Computed values

Cu₂HgGeSe₂S₂(100) slab (C2, #5), terminated by a half layer of Cu over Se
functional: r2SCAN meta-GGA
specific surface energy: 0.33 J/m^2

Sr₂InTaO₆ (P2₁/c, #14), Li-on-Sr substitution (Li_Sr), under the most favorable growth conditions for the defect
functional: r2SCAN with HSE06 band edges
formation energy E_f of the defect with charge +1 for a Fermi level at the top of the valence band: 1.65 eV
formation energy E_f of the defect with charge 0 for a Fermi level at the top of the valence band: 2.35 eV
formation energy E_f of the defect with charge -1 for a Fermi level at the top of the valence band: 3.30 eV

Sc₄Pt₃Zn(101̄1) slab (R3̄m, #166), terminated by a half layer of Zn over Sc
functional: r2SCAN meta-GGA
scalar surface stress ½ Tr f (positive if tensile): 1.1 N/m

alpha-Po(210) slab, terminated by Po over Po
functional: r2SCAN+rVV10
work function φ: 4.49 eV

KBi2CuS4 (Cmc21), F on S's site, site 4a at 0 0.43 0.01, in the growth that favours it most
functional: r2SCAN with HSE06 band edges
defect formation enthalpy with the Fermi energy at midgap: 0.62 eV

V₆O₁₃(013) slab (Fmmm, #69), terminated by a half layer of O over O and O
functional: r2SCAN meta-GGA
specific surface energy: 1.07 J/m^2

Ba₃As₂P₄O₁₆ (C2/c, #15), O self-interstitial (Oᵢ)
functional: DD-RSH-CAM
remark: further charges may be stable
E(0/-2) - E_VBM: 4.61 eV
E_CBM - E(0/-2): 3.78 eV

CdPdF6 (R-3), interstitial Pd
functional: r2SCAN with HSE06 band edges
remark: further charges may be stable
E(+2/+1) - E_VBM: 2.07 eV
E_CBM - E(+2/+1): 2.01 eV